The reaction TiCl4 → TiCl3* + Cl* on amorphous Al2O3 with 7.2 OH per nm² (1.11 nm² cell) was studied in ωB97M-V//r2SCAN+rVV10 (remark: not checked against measurements; one patch of a glass that a learned potential made; other bonds change too; the slab has a lower form), where its reaction energy (from the separated reactants to the adsorbed products) equals -1.46 eV.

The etch step (*Ge)2GeH2 + H(g) → (*Ge)GeH3 + *Ge• (H• breaking the Ge-Ge back bond; once the site has reacted with 1 H2) on Si0.5Ge0.5(100)-(2×1), with one H on each dimer atom (1.22 nm² cell) was studied in HSE06-D3(BJ)//r2SCAN+rVV10 with a ωB97M-V cluster correction (remark: not checked against measurements; one random arrangement of the alloy), where its reaction energy (from the separated reactants to the product) equals -1.12 eV.

Within ωB97M-V//r2SCAN+rVV10, the reaction OMe* + SiMe3(NMe2) → NMe2* + SiMe3(OMe) (SiMe3(NMe2) = (dimethylamino)trimethylsilane) on OCH3-functionalized α-cristobalite SiO2(101) (4.9 groups nm⁻²) (1.63 nm² cell) (remark: not checked against measurements) is found to have a reaction energy (from the separated reactants to the adsorbed products) of -0.48 eV, a reaction energy (from the separated reactants to the separated products) of 0.01 eV and a desorption energy of the gaseous product of 0.49 eV.

Within ωB97M-V//r2SCAN+rVV10, the reaction N-H* + Hf(NMe2)4 → N-Hf(NMe2)3* + HNMe2 (Hf(NMe2)4 = tetrakis(dimethylamido)hafnium) at a full inhibitor layer of trichloro(propyl)silane (bound by Si(nPr)Cl3 + H* → SiC3H7Cl2* + HCl; 2.6 per nm²) on amorphous Si3N4 film surface with NH2 and NH site densities of 4.3 and 4.3 nm⁻², respectively (1.16 nm² cell) (remark: not checked against measurements; its edge-sharing tetrahedra may be unusually reactive; one patch of a glass that a learned potential made; the separated products may be too high; the slab has a lower form) is found to have a reaction energy (from the separated reactants to the separated products) of -0.18 eV.